* TiN(111) capped by 1 ML O in the next-layer N positions, with one in three O bearing H, reaction O-H* + MoCl5 → O-MoCl4* + HCl, cell footprint 0.93 nm²: RPBE//r²SCAN+rVV10 (remark: r2SCAN+rVV10 missed its lab check on barriers; includes a rearrangement of the surface; the saddle may be that of another motion) activation barrier (from the adsorbed state) 0.92 eV
* α-cristobalite SiO2(101) surface with a single-silanol density of 4.9 nm⁻², reaction O-H* + SiMe3Cl + NMe3 → O-SiMe3* + NMe3·HCl (first ligand exchange), cell cross-section 1.63 nm² parallel to the surface: r²SCAN+rVV10 (remark: this method missed its lab check on barriers; a lower path may exist; the relay never takes the proton) activation barrier (from the adsorbed state) 1.19 eV, transition-state energy (relative to the separated reactants) -0.28 eV, reverse barrier (from the adsorbed products) 1.14 eV
* H-terminated Si(001)-(2×1), reaction Ge2H6(g) + H* → GeH3* + GeH4(g) (exchange with a surface group; the molecule's Ge atom gives one of its own H atoms to the leaving group, and takes the surface's) at a surface Si atom, cell cross-section 2.36 nm² parallel to the surface: ωB97M-V//r²SCAN+rVV10 with a CCSD(T) cluster correction (remark: not checked against measurements; a lower path may exist) activation barrier (from the adsorbed state) 1.96 eV, transition-state energy (relative to the separated reactants) 1.49 eV, reverse barrier (from the adsorbed products) 1.88 eV, overall barrier (largest rise from any state to a later one, desorption included) 1.96 eV
* amorphous Si3N4 with 4.3×10¹⁴ cm⁻² NH2 and 4.3×10¹⁴ cm⁻² NH, reaction C6H4N3* + H* → benzotriazole at a full inhibitor layer of benzotriazole (bound by benzotriazole + NH2* → C6H4N3* + NH3; 3.4 per nm²), cell footprint 1.16 nm²: r²SCAN+rVV10 (remark: this method missed its lab check on layers' densities and losses; its edge-sharing tetrahedra may be unusually reactive; one patch of a glass that a learned potential made; the products lie above the transition state; the saddle may be that of another motion; the slab has a lower form) activation barrier 3.16 eV, largest barrier from a minimum on the path itself 3.33 eV
* Cl/Si0.5Ge0.5(100)-(2×1) (two Cl per dimer, one on each atom), reaction Si2H6 → SiH2(SiH3)* + H* (opening one of the surface's Si-Ge bonds), cell footprint 1.22 nm²: optB88-vdW//r²SCAN+rVV10 (remark: r2SCAN+rVV10 missed its lab check on barriers; a lower path may exist; a lower, reacted state exists; one random arrangement of the alloy) activation barrier (from the adsorbed state) 1.75 eV
* bare Ru(0001), reaction MoO2Cl* → MoO2* + Cl* (further dissociation; following MoO2Cl2 → MoO2Cl* + Cl*; the grafted Mo is bonded to three Ru of the surface), 1.01 nm² cell: r²SCAN+rVV10 (remark: not checked against measurements; a higher saddle may lie on the way) activation barrier 0.53 eV, reverse barrier 0.24 eV
* clean m-HfO2(-111), ligand transfer O* + SOCl2 → O-SOCl* + Cl*, which hands Cl to a top Hf atom (originally bonded to 6 O), simulation cell with a 1.31 nm² cross-section parallel to the surface: r²SCAN+rVV10 (remark: not checked against measurements; a higher saddle may lie on the way; the ligand ends on another atom; the saddle covers only a later part of the step) activation barrier (from the adsorbed state) 0.07 eV, transition-state energy (relative to the separated reactants) -1.24 eV, overall barrier (largest rise from any state to a later one) 0.07 eV
* clean (2×1)-reconstructed Si0.25Ge0.75(001) under −3.0% epitaxial strain, matched to Si, reaction Si2H6(g) → Si2H5* + H* (dissociative adsorption) at the two atoms of one dimer (bare Si and bare Si), cell cross-section 2.36 nm² parallel to the surface: RPBE//r²SCAN+rVV10 (remark: r2SCAN+rVV10 missed its lab check on barriers; one random arrangement of the alloy) activation barrier (from the adsorbed state) 0.19 eV, transition-state energy (relative to the separated reactants) 0.38 eV, reverse barrier 1.86 eV, overall barrier (largest rise from any state to a later one) 0.38 eV
* 2×1-reconstructed Ge(100) with OH and H sharing each dimer and no alternation of the OH side along the row, reaction O-H* + MoO2Cl2 → O-MoO2Cl* + HCl (first ligand exchange), cell cross-section 1.28 nm² parallel to the surface: HSE06-D3(BJ)//r²SCAN+rVV10 with a ωB97M-V cluster correction (remark: r2SCAN+rVV10 missed its lab check on barriers) activation barrier (from the adsorbed state) 0.74 eV, transition-state energy (relative to the separated reactants) -0.59 eV, reverse barrier (from the adsorbed products) 0.26 eV, overall barrier (largest rise from any state to a later one, desorption included) 0.74 eV
* m-ZrO2(-111) surface hydroxylated with 4.5 bridge-bonded OH per nm², reaction (O)2Zr(NEtMe)2* + H2O → (O)2Zr(NEtMe)(OH)* + HNEtMe (co-reactant's ligand exchange; following O-H* + Zr(NEtMe)4 → O-Zr(NEtMe)3* + HNEtMe and then O-H* + O-Zr(NEtMe)3* → (O)2Zr(NEtMe)2* + HNEtMe; the grafted Zr is bonded to four O of the surface), cell cross-section 1.33 nm² parallel to the surface: RPBE//r²SCAN+rVV10 (remark: r2SCAN+rVV10 missed its lab check on barriers; the reference surface relaxed to a lower form) activation barrier (from an intermediate) 0.14 eV, transition-state energy (relative to the separated reactants) -0.27 eV, reverse barrier (from an intermediate) 0.30 eV, overall barrier (largest rise from any state to a later one, desorption included) 1.09 eV
* Cl-covered Ta(110) (3.3 Cl atoms per nm² on the terrace), etch step *TaO + *Cl → TaOCl(g) (the Ta is an adatom, and takes Cl from the terrace), simulation cell with a 1.23 nm² cross-section parallel to the surface: r²SCAN+rVV10 (remark: not checked against measurements; a higher saddle may lie on the way) activation barrier 0.41 eV, reverse barrier (from the adsorbed products) 0.09 eV
* hydroxylated α-Al2O3(0001) with 15.3 bridging OH/nm², reaction O-H* + (O)2AlCl* → (O)3Al* + HCl (later ligand exchange; following O-H* + AlCl3 → O-AlCl2* + HCl and then O-H* + O-AlCl2* → (O)2AlCl* + HCl; the grafted Al is bonded to two O and one OH of the surface), cell cross-section 1.37 nm² parallel to the surface: rev-vdW-DF2//r²SCAN+rVV10 (remark: r2SCAN+rVV10 missed its lab check on barriers; the products lie above the transition state; the saddle covers only part of the step) activation barrier 1.41 eV, overall barrier (largest rise from any state to a later one, desorption included) 2.00 eV